Computed values

## AsCuGeNi (No. 166)
r2SCAN+rVV10 results
D_calc: 7.47 g cm⁻³
decomposition energy (negative if stable): 218 meV atom⁻¹
cohesive energy E_c: 4.01 eV atom⁻¹
DOS at the Fermi level: 0.30 per eV per atom

## NiPdTa8 (No. 123)
r2SCAN results
maximum local magnetic moment: 0.51 μB
saturation magnetization: 0.00 T
Fermi-level spin polarization magnitude: 0.00 %
energy gain of the FM state over the most stable alternative spin configuration: -24 meV per magnetic atom

## CsDySSe (No. 186)
G0W0 with the Bethe-Salpeter equation (from r2SCAN) results
remark: 4f levels left out
lowest zero-momentum exciton energy E_X (G0W0/BSE): 3.94 eV
calculated binding energy of the exciton associated with the optical gap: 0.28 eV

## K2Nb6P3S6 (No. 189)
r2SCAN results
E_f: -1.32 eV atom⁻¹

## BaLa6ThAs7O (P4/mmm)
r2SCAN+rVV10 results
E_f: -1.87 eV atom⁻¹

## F6PdZn (No. 148)
HSE06 results
calculated electronic band gap: 3.92 eV

## CoCu6Ni8 (No. 164)
r2SCAN results
D_calc: 9.26 g cm⁻³
decomposition energy (negative if stable): 13 meV atom⁻¹
cohesive energy E_c: 4.35 eV atom⁻¹
DOS at the Fermi level: 0.78 per eV per atom

## Ga27As25N2 (P1)
HSE06 results
calculated electronic band gap: 0.80 eV

## NiPb15S32 (No. 5)
HSE06 results
E_f: -0.30 eV atom⁻¹

## ordered In0.25Ga0.75N (No. 31)
r2SCAN results
D_calc: 6.38 g cm⁻³
decomposition energy (negative if stable): 18 meV atom⁻¹
cohesive energy E_c: 4.23 eV atom⁻¹

## KO5W2 (No. 62)
r2SCAN results
E_f: -2.04 eV atom⁻¹

## Ga2PbS4 (No. 70)
r2SCAN+rVV10 results
E_f: -0.82 eV atom⁻¹

## NiSiP (F-43m)
r2SCAN results
cell volume per atom: 13.6 Å3/atom

## BNaO3Sr (No. 14), (001)-oriented surface
r2SCAN results
surface energy per unit area: 0.69 J/m²

## CaO4Ta2 (No. 57)
HSEsol results
E_f: -2.85 eV atom⁻¹

## KN28Si14TiW6 (No. 174)
r2SCAN+rVV10 results
calculated electronic band gap: 0.00 eV